DFT results

With MPB, on r2SCAN with the gap of G₀W₀@r2SCAN, we obtain for α-ZnCl₂ (gap: G0W0, wavelength: 1310, height: 262) a min. pitch of two adjacent waveguides operating at 1310 nm of 3666 nm. Calculations on AgInTeS (I212121) with MPB, on r2SCAN with the gap of HSE06 yield a min. pitch of two adjacent waveguides operating at 1310 nm of 1136 nm. With MPB, on r2SCAN with the gap of HSE06, we obtain for AgInGeSe₄ (I4̄, no. 82) a min. pitch of two adjacent waveguides operating at 1310 nm of 1150 nm. Calculations on Ba2Cu2S3 (C2/m) with MPB, on r2SCAN with the gap of HSE06 yield a min. pitch of two adjacent waveguides operating at 1310 nm of 1433 nm. With MPB, on r2SCAN with the gap of HSE06, we obtain for AgInSeS (I212121) a min. pitch of two adjacent waveguides operating at 1310 nm of 1270 nm. Calculations on lanthanum copper sulfide (LaCuS₂) (P2₁/c, no. 14) with MPB, on r2SCAN with the gap of HSE06 yield a min. pitch of two adjacent waveguides operating at 1310 nm of 1148 nm. Calculations on Cu₂GaAlSe₂S₂ (C2, no. 5) with MPB, on r2SCAN with the gap of HSE06 yield a min. pitch of two adjacent waveguides operating at 1310 nm of 1309 nm. Calculations on Cu2CdSiTeS3 (Cm) with MPB, on r2SCAN with the gap of HSE06 yield a min. pitch of two adjacent waveguides operating at 1310 nm of 1206 nm. With MPB, on r2SCAN with the gap of HSE06, we obtain for strontium arsenide (Sr₃As₄) (Fdd2, no. 43) a min. pitch of two adjacent waveguides operating at 1310 nm of 873 nm. With MPB, on r2SCAN+rVV10 with the gap of HSE06, we obtain for thallium lanthanum selenide (TlLaSe₂) (R3̄m, no. 166) a min. pitch of two adjacent waveguides operating at 1310 nm of 1210 nm. With MPB, on r2SCAN with the gap of HSE06, we obtain for Ge₄Te₃S (R3m, no. 160) a min. pitch of two adjacent waveguides operating at 1310 nm of 433 nm. With MPB, on r2SCAN with the gap of HSE06, we obtain for scandium tin telluride (Sc₂SnTe₄) (Pnma, no. 62) a min. pitch of two adjacent waveguides operating at 1310 nm of 799 nm.